First-principles data

r²SCAN gives CsAu2As (I41/amd) a ΔHf of -0.4 eV per atom.
r²SCAN gives hexagonal NbAuZn (P-6m2, No. 187) a ΔHf of -0.1 eV per atom.
r²SCAN predicts that triclinic Ba3Pb3V4O16 (P1, No. 1) has a ΔHf of -2.6 eV per atom.
PBE gives YAl (Cmcm) a ΔHf of -0.4 eV per atom.
r²SCAN predicts that Li3AlSiO5 (Pna21) (no spin) has a ΔHf of -2.7 eV per atom.
r²SCAN predicts that hexagonal VO (P6_3/mmc, No. 194) has a ΔHf of -1.9 eV per atom. In the lab, VO (face-centred cubic, Fm-3m) shows a formation enthalpy of -431.8 kJ/mol (298 K).
HSE06 predicts that monoclinic LaAuO3 (P2/c, No. 13) has a ΔHf of -1.9 eV per atom.
r2SCAN+rVV10 gives orthorhombic La2Nd3Ta5O20 (Cmc2_1, No. 36) a ΔHf of -3.5 eV per atom.